Calculated properties

Crystal & Space group & Theory & Result \\
\hline
SnLiRbS2 & C2/m, #12 & r2SCAN+rVV10 & effective mass of electrons along the crystallographic b axis 0.20 m0; effective mass of electrons at an angle of 7° to the crystallographic a axis 0.50 m0; electron m* at 7° relative to the a–b plane normal 0.65 m0 \\
CuTl2Br4 & P4/mmm, #123 & r2SCAN+rVV10 & electron effective mass in the ab plane 4.8 m0 \\
SnRbCsSe3 & C2/m, #12 & r2SCAN+rVV10 & effective mass of electrons along the crystallographic b axis 0.79 m0; electron effective mass m_e* at 19° to [101] 1.2 m0; electron effective mass m_e* at 3° to [10−1] 2.2 m0 \\
C13H15FN2O2 & C2/c, #15 & r2SCAN+rVV10 & conduction-band effective mass along c 1.8 m0 \\